Crystal, Symmetry, System, expt., Method, Result
NbSi7C8, P3m1, -, -, PET-OMAD-S (machine-learned potential), lowest optical phonon frequency at Γ (imaginary shown as negative) 26.82 cm^-1
GeSc2SeTe3, Imm2, -, -, PET-OMat-S (machine-learned potential), lowest optical phonon frequency at Γ (imaginary shown as negative) -60.48 cm^-1
Ag6AlSb, Pmm2, -, -, PET-OMAD-S (machine-learned potential), lowest optical phonon frequency at Γ (imaginary shown as negative) 59.07 cm^-1
C3 Zn4, "R3̄m, No. 166", -, -, PET-OMAD-S (machine-learned potential), lowest optical phonon frequency at Γ (imaginary shown as negative) 51.60 cm^-1
strontium stannate (SrSnO₃), "P4/mmm, No. 123", with the lattice vectors of SrTiO₃, -, PBEsol, lowest optical phonon frequency at Γ (imaginary shown as negative) 127.9 cm^-1
Hf1 N6 Nb5, "R32, No. 155", -, -, PET-MAD-S 1.6 (machine-learned potential), lowest optical phonon frequency at Γ (imaginary shown as negative) 162.5 cm^-1
Ca6BiSbN2, Fm-3m, -, -, PBEsol, lowest optical phonon frequency at Γ (imaginary shown as negative) 84.10 cm^-1
tin selenide (SnSe), -, "2D form, both in-plane lattice constants changed by +2.25%", -, MACE-MPA-0 (machine-learned potential), lowest optical phonon frequency at Γ (imaginary shown as negative) 42.77 cm^-1
ordered Hf₀.₅Zr₀.₅O₂, "P2₁/c, No. 14", -, -, PBEsol, lowest optical phonon frequency at Γ (imaginary shown as negative) 87.44 cm^-1; mean high-frequency relative permittivity 4.939; direction-averaged n(0) 2.222
O12 Sb3 Sr5, "P1̄, No. 2", -, -, MACE-MPA-0 (machine-learned potential), lowest optical phonon frequency at Γ (imaginary shown as negative) 81.04 cm^-1
Zn3S2Te, I-4m2, -, -, r²SCAN+D3(BJ), lowest optical phonon frequency at Γ (imaginary shown as negative) 62.44 cm^-1
S1 Sn3 Te2, "P3̄m1, No. 164", "+2% strain along [0001], no Poisson relaxation", -, PBE, lowest optical phonon frequency at Γ (imaginary shown as negative) -68.77 cm^-1
Mg4 P2 Pb1 Sb2, "P4/mmm, No. 123", -, -, MACE-MPA-0 (machine-learned potential), lowest optical phonon frequency at Γ (imaginary shown as negative) -42.10 cm^-1
ZrSiO4, F-43m, -, ZrSiO4 (phase not stated): electronic permittivity = 3.8 (refractive index squared), LDA, lowest optical phonon frequency at Γ (imaginary shown as negative) 48.19 cm^-1; mean high-frequency relative permittivity 2.321
Al1 Ga2 In1 O6, "P3̄m1, No. 164", -, -, PBEsol, lowest optical phonon frequency at Γ (imaginary shown as negative) 97.10 cm^-1
Ba2ZrSnO6, P4/mmm, -, -, PBEsol, lowest optical phonon frequency at Γ (imaginary shown as negative) 82.38 cm^-1; mean high-frequency relative permittivity 4.700; direction-averaged n(0) 2.168; linear birefringence (e-ray index minus o-ray index) -0.006